crystal & space group & system & method & remark & result \\
\hline
4H-CSi & - & Ga-Cl pair (GaSi–ClC) & HSE06 hybrid DFT & - & net spin moment (charge +2) 0 μB; net spin moment (charge +1) 1 μB; net spin moment (charge 0) 0 μB; net spin moment (charge -1) 1 μB; net spin moment (charge -2) 0 μB \\
orthorhombic LaO$_{9}$Ta$_{3}$ & Pnma & (001) facet, terminated by 2 Ta over O & r2SCAN meta-GGA & - & theoretical gap at face 3.30 eV \\
monoclinic CdMg$_{2}$Se$_{3}$ & Cc & In-on-Cd substitution (InCd), defect formation energy minimized over growth conditions & r2SCAN+rVV10 with HSE06 band edges & further charges may be stable & formation energy with Fermi level at valence band top (charge +1) -1.63 eV; formation energy with Fermi level at valence band top (charge -1) 3.94 eV \\
tetragonal O$_{4}$SrW & P4/nbm & O vacancy defect (VO) & r2SCAN with HSE06 band edges & - & emission width at 300 K (hole capture at charge +1) 0.72 eV \\
trigonal Co$_{3}$Fe$_{2}$Ge & P$\bar{3}$m1 & (0001) facet, terminated by half a plane of Ge over Co & r2SCAN meta-GGA & - & outer atoms move out from slab middle (Ge) -0.14 Å \\
trigonal Ga$_{5}$La$_{3}$O$_{14}$Sn & P321 & (10$\bar{1}$0) facet, terminated by Ga over O, from the bulk band edges & r2SCAN meta-GGA & - & ionization potential 7.99 eV \\
monoclinic MnSe$_{6}$Ta$_{2}$ & C2/m & (40$\bar{1}$) facet, terminated by Se over Ta & r2SCAN+rVV10 & - & moment within spheres of topmost atoms (Mn) 4.21 μB \\
tetragonal Fe$_{2}$LuSi$_{2}$ & I4/mmm & (001) facet, terminated by half a plane of Lu over Si & r2SCAN meta-GGA & - & surface energy 2.22 J/m² \\